{"compound": "a CuInP2S6-type monolayer of CuLaP2S6", "system": "relaxed from a polar start, dipole pointing down", "method": "DFT (r2SCAN)", "remark": "the same calculation in r2SCAN+rVV10 missed its lab check; another form is lower than the polar one", "z of the mobile cation relative to the layer's middle [angstrom]": 1.332}